DFT results

According to HSE06, oxygen on the phosphorus site (O_P) in zinc-blende gallium phosphide (charge 0, spin 1/2, about C3v symmetry, nucleus: P with 4 Ga at 2.35 to 2.39 Å, 4.42 Å from the atom with the most spin, mean of 6 alike) (remark: the isotropic part lacks core polarization) has an eigenvalue of A(³¹P) closest to zero of 1.96 MHz, an intermediate-magnitude principal value of the ³¹P hyperfine tensor of 2.12 MHz and a largest-magnitude eigenvalue of A(³¹P) of 8.43 MHz. According to HSE06, boron on the silicon site adjacent to phosphorus on the silicon site (B_Si–P_Si) in low quartz (silica) (charge -1, spin 1/2, about C1 symmetry, nucleus: P with 4 O at 1.60 to 1.75 Å, part of the defect and with the most spin) (remark: this charge is never the stable one; the isotropic part lacks core polarization) has an eigenvalue of A(³¹P) closest to zero of 2957 MHz, an intermediate-magnitude principal value of the ³¹P hyperfine tensor of 2998 MHz and a largest-magnitude eigenvalue of A(³¹P) of 3371 MHz.